ordered SnPI₀.₅Br₀.₅ in Cm, #8 was studied in rev-vdW-DF2 (remark: doubtful: it includes the strain energy of another functional's geometry), where its energy of mixing from SnPI and SnPBr in the Cm structure equals -1.024 meV/atom.